Computed values

Compound, Space group, System, Theory, Remark, Result
Nb4Ru5Ni(100) surface, "C2/m, no. 12", t_film = 13.4 Å, SG4, -, "near-Fermi-level density of states (DOS, window half-width ≈ 0.2 eV) 0.762 states/eV per atom"
TiNi2Al5, -, "(100)-oriented film, about 8 Å thick, orientation given in the ordered crystal's axes, with platinum in place of the outermost aluminum", r2SCAN meta-GGA, -, "near-Fermi-level density of states (DOS, window half-width ≈ 0.2 eV) 0.740 states/eV per atom"
BaPt2In(10-10) surface, "P6_3/mmc, no. 194", t_film = 4.0 Å, r2SCAN meta-GGA, doubtful, "near-Fermi-level density of states (DOS, window half-width ≈ 0.2 eV) 0.757 states/eV per atom"
Y4Ru2Ag, R-3m, "(10-11) surface, 8.2 Å film", r2SCAN meta-GGA, -, "near-Fermi-level density of states (DOS, window half-width ≈ 0.2 eV) 0.771 states/eV per atom"
VTiSi4(110) surface, "F222, no. 22", t_film = 8.1 Å, rMS-RPBEl, -, "near-Fermi-level density of states (DOS, window half-width ≈ 0.2 eV) 0.590 states/eV per atom"
Hf2Au3Cu(110) surface, "P4mm, no. 99", t_film = 9.8 Å, optB88-vdW, doubtful, "near-Fermi-level density of states (DOS, window half-width ≈ 0.2 eV) 0.358 states/eV per atom"
Ta2W2C3Si(010) surface, "C2/m, no. 12", t_film = 6.1 Å, HSE12s, -, "near-Fermi-level density of states (DOS, window half-width ≈ 0.2 eV) 0.333 states/eV per atom"
Au3Cu(100) surface, "I4/mmm, no. 139", t_film = 7.9 Å, HSE06 hybrid DFT, -, "near-Fermi-level density of states (DOS, window half-width ≈ 0.2 eV) 0.257 states/eV per atom"
MnCuGa(10-10) surface, "P-62m, no. 189", t_film = 14.1 Å, HSE06 hybrid DFT, -, "near-Fermi-level density of states (DOS, window half-width ≈ 0.2 eV) 0.292 states/eV per atom; spin polarisation of the electronic states near the Fermi level -20.70 %; maximum local spin moment 4.316 μB"
Mg5HfAu6(100) surface, "C2/m, no. 12", t_film = 7.0 Å, HSE06 hybrid DFT, -, "near-Fermi-level density of states (DOS, window half-width ≈ 0.2 eV) 0.369 states/eV per atom"
Mg3Y2Au4(10-10) surface, "P-3m1, no. 164", t_film = 16.4 Å, HSE06 hybrid DFT, "doubtful: the cells may differ in a second way, such as a distortion that only some of them made, so their differences needn't come from the stated change", "near-Fermi-level density of states (DOS, window half-width ≈ 0.2 eV) 0.436 states/eV per atom"
RbAgGaF6(100) surface, "C2, no. 5", t_film = 8.6 Å, DFT-LDA, -, "near-Fermi-level density of states (DOS, window half-width ≈ 0.2 eV) 0.575 states/eV per atom"
PrCo2Si2, "I4/mmm, no. 139", -, HSE06 hybrid DFT, -, "near-Fermi-level density of states (DOS, window half-width ≈ 0.2 eV) 0.263 states/eV per atom; spin polarisation of the electronic states near the Fermi level 8.12 %; maximum local spin moment 1.980 μB"
V6Ga2C, I4/mmm, "(101) surface, 13.2 Å film", r2SCAN+SOC, -, "near-Fermi-level density of states (DOS, window half-width ≈ 0.2 eV) 0.747 states/eV per atom"
Ti3PdNi2, P4/mmm, -, r2SCAN+rVV10, -, "near-Fermi-level density of states (DOS, window half-width ≈ 0.2 eV) 1.295 states/eV per atom"
MoRuNi, "P2_1/m, no. 11", -, BEEF-vdW, -, "near-Fermi-level density of states (DOS, window half-width ≈ 0.2 eV) 0.782 states/eV per atom"